DFT results

Calculations on the (111) surface of Ti2ZnIn (P4/mmm) with DFT (PBEsol) yield an E_vac − E_F of 4.37 eV.
Calculations on triclinic arsenic(V) sulfide (P-1) with HSE06 hybrid DFT yield a calculated E_g^dir of 2.64 eV.
Calculations on the (001) surface of orthorhombic Al2Fe3Ga (Pmmm) with r2SCAN meta-GGA yield a surface formation energy of 2.15 J m⁻².
Calculations on hexagonal MoN2Zn (P6_3mc) with r2SCAN meta-GGA yield a crystal density of 7.52 g cm⁻³, a ΔE vs. competing phases of 15 meV per atom and a cohesive energy of 4.59 eV atom⁻¹.
With r2SCAN meta-GGA, we obtain for the (100) surface of monoclinic LiNaO6V2 (C2/c) a surface formation energy of 0.52 J m⁻².
Calculations on orthorhombic Be2Te3Zn (Imm2) with HSE06 hybrid DFT yield a calculated E_g^dir of 2.94 eV.
Calculations on tetragonal ordered MgSe0.5S0.5 (P-4m2) with derived from G₀W₀@HSE06 yield a G0W0 correction to the HSE06 band gap of 1.22 eV.
With r2SCAN meta-GGA, we obtain for tetragonal O4PbSn (I-4m2) a crystal density of 7.32 g cm⁻³ and a cohesive energy of 4.23 eV atom⁻¹.
With r2SCANh, we obtain for MnNb2O6 (Pbcn) an E_g (r2SCANh) of 3.04 eV and a minimum direct gap minus fundamental gap from r2SCANh of 0.03 eV.
With r2SCAN meta-GGA, we obtain for 4H-BaRuO3 (P63/mmc) a crystal density of 6.97 g cm⁻³, a ΔE vs. competing phases of -29 meV per atom, a cohesive energy of 5.42 eV atom⁻¹ and a density of states at the Fermi energy of 0.33 per eV per atom.
Calculations on Ta4BeB3 (Amm2) with r2SCAN meta-GGA yield a crystal density of 13.71 g cm⁻³, a ΔE vs. competing phases of -20 meV per atom, a cohesive energy of 7.56 eV atom⁻¹ and a density of states at the Fermi energy of 0.20 per eV per atom.
With r2SCAN meta-GGA, we obtain for tetragonal Ru3Si (P4/mmm) a modulus of elasticity in shear of 184 GPa and an elastic modulus of 459 GPa.
Calculations on CaMo2O4 (I-4m2) with HSE06 hybrid DFT yield a calculated E_g^dir of 2.27 eV, a crystal density of 5.83 g cm⁻³ and a ΔE vs. competing phases of 131 meV per atom.
With r2SCAN meta-GGA, we obtain for Co3Ni (P63/mmc) a net spin moment of 1.51 μB per atom.
With DFT (PBEsol), we obtain for the (331) surface of cubic Co2MnSn (Fm-3m) a surface formation energy of 2.22 J m⁻².
Calculations on the (11-20) surface of rhombohedral Ag6F12Ni (R-3) with r2SCAN meta-GGA yield an E_vac − E_F of 6.44 eV.
Calculations on the (3-1-21) surface of rhombohedral Ag6F12Mg (R-3) with r2SCAN meta-GGA yield a surface formation energy of 0.44 J m⁻².
Calculations on tetragonal Li6O4Zn (P4_2/nmc) with HSE06 hybrid DFT yield a calculated E_g^dir of 5.46 eV.
Calculations on the (20-1) surface of V7W2Mo2 (C2/m) with r2SCAN meta-GGA yield a surface formation energy of 2.94 J m⁻².
With r2SCAN+U, we obtain for monoclinic CaO6V3 (P2_1/c) a mean atomic volume of 10.8 Å³ per atom.
With PBEsol+DMFT at 600 K with a fixed double counting, paramagnetic, we obtain for cadmium thiochromite thiospinel (double counting: fixed, bands: pbesol, kelvin: 600) a paramagnetic DMFT band gap of 1.4 eV, a largest long-lived local moment along one axis in paramagnetic DMFT of 3.15 μB and a largest DMFT instantaneous local moment m_inst along the spin quantisation axis of 3.36 μB. Experiment gives CdCr2S4 (spinel, Fd-3m) an optical gap of 1.6 eV (298 K).
Calculations on monoclinic C2MoTi2 (C2/m) with r2SCAN meta-GGA yield a modulus of elasticity in shear of 99 GPa and an elastic modulus of 254 GPa.
With HSE06 hybrid DFT, we obtain for orthorhombic GeO4Ti (Cmmm) a bulk modulus K at the HSE06 level of 245 GPa, a HSE06 shear modulus G of 138.2 GPa and a modulus of elasticity (HSE06) of 349 GPa.
With r2SCAN meta-GGA, we obtain for the (10-11) surface of rhombohedral Ho2Th (R-3m) a surface formation energy of 1.12 J m⁻².